isolated Cd⁰–Tl⁰ atom pair, lowest potential curve found, separated-atom asymptote set to zero / scalar-relativistic PBE0 (remark: not checked against measurements) / E_int at R = 0.4 Å 8529.1 eV / E_int at R = 0.45 Å 5959.4 eV / E_int at R = 0.5 Å 4308.7 eV / E_int at R = 0.6 Å 2416.7 eV / E_int at R = 0.7 Å 1400.4 eV / E_int at R = 0.8 Å 834.0 eV
an isolated pair of neutral Ge and Y atoms, lowest electronic state found, relative to the separate atoms / scalar-relativistic PBE0 (remark: not checked against measurements) / E_int at R = 1.3 Å 42.96 eV / E_int at R = 1.4 Å 28.05 eV / E_int at R = 1.5 Å 18.13 eV / E_int at R = 1.6 Å 11.49 eV / E_int at R = 1.8 Å 3.889 eV / E_int at R = 2 Å 0.271 eV
an isolated pair of neutral Kr and Bi atoms, lowest electronic state found, relative to the separate atoms / scalar-relativistic Hartree-Fock (remark: not checked against measurements; lacks spin-orbit coupling, which matters here) / E_int at R = 3 Å 0.884 eV / E_int at R = 3.25 Å 0.469 eV / E_int at R = 3.5 Å 0.247 eV / E_int at R = 3.75 Å 0.130 eV
an isolated pair of neutral Mg and Bi atoms, lowest electronic state found, relative to the separate atoms / scalar-relativistic r²SCAN (remark: not checked against measurements; lacks spin-orbit coupling, which matters here) / E_int at R = 1 Å 132.0 eV / E_int at R = 1.1 Å 85.98 eV / E_int at R = 1.2 Å 57.35 eV / E_int at R = 1.3 Å 39.11 eV / E_int at R = 1.4 Å 27.17 eV / E_int at R = 1.5 Å 18.99 eV
isolated Si⁰–Nb⁰ atom pair, lowest potential curve found, separated-atom asymptote set to zero / scalar-relativistic PBE0 (remark: not checked against measurements) / E_int at R = 0.2 Å 10554.0 eV / E_int at R = 0.25 Å 6471.0 eV / E_int at R = 0.3 Å 4219.8 eV / E_int at R = 0.35 Å 2911.1 eV / E_int at R = 0.4 Å 2098.4 eV / E_int at R = 0.45 Å 1533.8 eV
an isolated pair of neutral Se and Y atoms, lowest electronic state found, relative to the separate atoms / scalar-relativistic ωB97M-V (remark: not checked against measurements) / E_int at R = 1.3 Å 50.87 eV / E_int at R = 1.4 Å 33.76 eV / E_int at R = 1.5 Å 21.80 eV / E_int at R = 1.6 Å 13.34 eV / E_int at R = 1.8 Å 2.973 eV / E_int at R = 2 Å -1.961 eV
isolated Al⁰–In⁰ atom pair, lowest potential curve found, separated-atom asymptote set to zero / scalar-relativistic PBE0 (remark: not checked against measurements) / E_int at R = 1.1 Å 68.50 eV / E_int at R = 1.2 Å 45.07 eV / E_int at R = 1.3 Å 30.30 eV / E_int at R = 1.4 Å 20.62 eV / E_int at R = 1.5 Å 14.04 eV / E_int at R = 1.6 Å 9.432 eV
an isolated pair of neutral K and Lu atoms, lowest electronic state found, relative to the separate atoms / scalar-relativistic MP2 (remark: not checked against measurements) / E_int at R = 2.8 Å 0.948 eV / E_int at R = 3 Å 0.574 eV / E_int at R = 3.25 Å 0.258 eV
isolated Se⁰–Cs⁰ atom pair, lowest potential curve found, separated-atom asymptote set to zero / scalar-relativistic LDA (remark: not checked against measurements) / E_int at R = 0.7 Å 910.3 eV / E_int at R = 0.8 Å 552.3 eV / E_int at R = 0.9 Å 346.4 eV / E_int at R = 1 Å 226.6 eV / E_int at R = 1.1 Å 152.7 eV / E_int at R = 1.2 Å 104.3 eV
an isolated pair of neutral Cr and Ge atoms, lowest electronic state found, relative to the separate atoms / scalar-relativistic PBE0 (remark: not checked against measurements) / E_int at R = 1.2 Å 40.46 eV / E_int at R = 1.3 Å 25.35 eV / E_int at R = 1.4 Å 15.84 eV / E_int at R = 1.5 Å 9.740 eV / E_int at R = 1.6 Å 5.768 eV / E_int at R = 1.8 Å 1.477 eV
isolated N⁰–Ar⁰ atom pair, lowest potential curve found, separated-atom asymptote set to zero / scalar-relativistic CCSD(T) (remark: not checked against measurements) / E_int at R = 2.4 Å 0.422 eV / E_int at R = 2.6 Å 0.191 eV / E_int at R = 2.8 Å 0.079 eV / E_int at R = 3 Å 0.026 eV
isolated Xe⁰–Tl⁰ atom pair, lowest potential curve found, separated-atom asymptote set to zero / scalar-relativistic PBE0 (remark: not checked against measurements; lacks spin-orbit coupling, which matters here) / E_int at R = 2 Å 9.623 eV / E_int at R = 2.2 Å 5.020 eV / E_int at R = 2.4 Å 2.598 eV / E_int at R = 2.6 Å 1.310 eV / E_int at R = 2.8 Å 0.628 eV / E_int at R = 3 Å 0.275 eV
isolated S⁰–Ge⁰ atom pair, lowest potential curve found, separated-atom asymptote set to zero / scalar-relativistic Hartree-Fock (remark: not checked against measurements) / E_int at R = 1.1 Å 53.18 eV / E_int at R = 1.2 Å 33.94 eV / E_int at R = 1.3 Å 20.54 eV / E_int at R = 1.4 Å 11.36 eV / E_int at R = 1.5 Å 5.254 eV / E_int at R = 1.6 Å 1.327 eV
isolated Ar⁰–Sr⁰ atom pair, lowest potential curve found, separated-atom asymptote set to zero / scalar-relativistic PBE0 (remark: not checked against measurements) / E_int at R = 2 Å 4.709 eV / E_int at R = 2.2 Å 2.412 eV / E_int at R = 2.4 Å 1.286 eV / E_int at R = 2.6 Å 0.737 eV / E_int at R = 2.8 Å 0.458 eV / E_int at R = 3 Å 0.303 eV
an isolated pair of neutral Ti atoms, lowest electronic state found, relative to the separate atoms / scalar-relativistic r²SCAN (remark: not checked against measurements) / E_int at R = 0.2 Å 9222.2 eV / E_int at R = 0.25 Å 5770.0 eV / E_int at R = 0.3 Å 3763.8 eV / E_int at R = 0.35 Å 2530.2 eV / E_int at R = 0.4 Å 1758.0 eV / E_int at R = 0.45 Å 1265.9 eV
isolated Ca⁰–Ti⁰ atom pair, lowest potential curve found, separated-atom asymptote set to zero / scalar-relativistic CCSD(T) (remark: not checked against measurements) / E_int at R = 2.4 Å 1.353 eV
an isolated pair of neutral H and Ga atoms, lowest electronic state found, relative to the separate atoms / scalar-relativistic r²SCAN (remark: not checked against measurements) / E_int at R = 0.05 Å 6094.9 eV / E_int at R = 0.07 Å 3831.0 eV / E_int at R = 0.1 Å 2254.2 eV / E_int at R = 0.125 Å 1580.8 eV / E_int at R = 0.15 Å 1160.0 eV / E_int at R = 0.2 Å 672.7 eV
an isolated pair of neutral Zr and Rh atoms, lowest electronic state found, relative to the separate atoms / scalar-relativistic PBE0 (remark: not checked against measurements) / E_int at R = 0.3 Å 10682.8 eV / E_int at R = 0.35 Å 7283.2 eV / E_int at R = 0.4 Å 5142.4 eV / E_int at R = 0.45 Å 3608.9 eV / E_int at R = 0.5 Å 2607.2 eV / E_int at R = 0.6 Å 1473.3 eV
an isolated pair of neutral Au and Pb atoms, lowest electronic state found, relative to the separate atoms / scalar-relativistic PBE0 (remark: not checked against measurements) / E_int at R = 1 Å 401.7 eV / E_int at R = 1.1 Å 258.2 eV
isolated Mn⁰–In⁰ atom pair, lowest potential curve found, separated-atom asymptote set to zero / scalar-relativistic ωB97M-V (remark: not checked against measurements) / E_int at R = 1.3 Å 45.99 eV / E_int at R = 1.4 Å 31.04 eV / E_int at R = 1.5 Å 20.59 eV / E_int at R = 1.6 Å 13.73 eV / E_int at R = 1.8 Å 6.162 eV / E_int at R = 2 Å 2.840 eV
isolated He⁰–Os⁰ atom pair, lowest potential curve found, separated-atom asymptote set to zero / scalar-relativistic ωB97M-V (remark: not checked against measurements; lacks spin-orbit coupling, which matters here) / E_int at R = 2 Å 0.712 eV / E_int at R = 2.2 Å 0.461 eV / E_int at R = 2.4 Å 0.287 eV / E_int at R = 2.6 Å 0.170 eV / E_int at R = 2.8 Å 0.096 eV / E_int at R = 3 Å 0.051 eV
isolated Mo⁰–Hg⁰ atom pair, lowest potential curve found, separated-atom asymptote set to zero / scalar-relativistic ωB97M-V (remark: not checked against measurements) / E_int at R = 0.4 Å 7687.6 eV / E_int at R = 0.45 Å 5360.8 eV / E_int at R = 0.5 Å 3822.5 eV / E_int at R = 0.6 Å 2097.5 eV / E_int at R = 0.7 Å 1223.0 eV / E_int at R = 0.8 Å 726.1 eV
isolated O⁰–Pt⁰ atom pair, lowest potential curve found, separated-atom asymptote set to zero / scalar-relativistic MP2 (remark: not checked against measurements; lacks spin-orbit coupling, which matters here) / E_int at R = 1.4 Å -0.483 eV / E_int at R = 1.5 Å -3.123 eV
isolated F⁰–Br⁰ atom pair, lowest potential curve found, separated-atom asymptote set to zero / scalar-relativistic MP2 (remark: not checked against measurements) / E_int at R = 1.6 Å -2.463 eV